Ba2Ge2As3P (space group #5) was studied in MACE-MPA-0 (machine-learned potential), where its bulk modulus equals 42 GPa.

Within r2SCAN, AgHg2GaSe2S2 (space group #42) is found to have a bulk modulus of 57 GPa.